First-principles data

Q: What does r2SCAN+rVV10 give for the band of the bend of OH bonded to Hf and Si (mixed with the Si-O stretch of OH bonded to Si; bend of OH bonded to Si; 2 modes per cell) at the reacting site before the step Hf-O-H* + Zr(NMe2)4 → Hf-O-Zr(NMe2)3* + HNMe2 (earlier: HfCl4 binds at O-H and loses Cl as HCl, then H2O replaces the grafted group's Cl with OH, releasing HCl (three times)) on SiO₂(101) (α-cristobalite, 4.9 single silanols/nm²) (computational cell 1.6 nm² in area) (remark: not checked against measurements)?
A: The infrared intensity (per cell, field normal to the surface) is 16 km/mol.